compound & system & theory & remark & log10 of the rate constant of the reaction from the adsorbed state in s⁻¹ (250 °C) \\
\hline
a-SiO$_2$ in the dried state (surface concentration of free OH: 1.4/nm²) with Si sites that are strained and exposed & reaction [C6H5N]H* + HfCl4 → [C6H5N]HfCl3* + HCl at a full inhibitor layer of aniline (bound by aniline → C6H6N* + H*; 1.4 per nm²), less one molecule per cell,, at a gas pressure of 10 Pa, in a 1.45 nm² simulation cell & transition-state theory on optB88-vdW//r2SCAN+rVV10 & not checked against measurements; an unconfirmed saddle; one patch of a glass that a learned potential made; the slab has a lower form; with estimated vibrations & -3.7 \\
amorphous Si$_3$N$_4$ with 4.3×10¹⁴ cm⁻² NH$_2$ and 4.3×10¹⁴ cm⁻² NH & reaction Mo(CO)6 → MoC6O6(NH2)* (in which the surface's Si-N bond parts, with what it took from the surface in brackets) at a full inhibitor layer of acetylacetone (enol) (bound by Hacac + NH2* → C5H7O2* + NH3; 3.4 per nm²), at a gas pressure of 10 Pa, in a 1.16 nm² simulation cell & transition-state theory on optB88-vdW//r2SCAN+rVV10 & not checked against measurements; from a constrained structure, not a true saddle; its edge-sharing tetrahedra may be unusually reactive; one patch of a glass that a learned potential made; the slab has a lower form; with estimated vibrations & -30.5 \\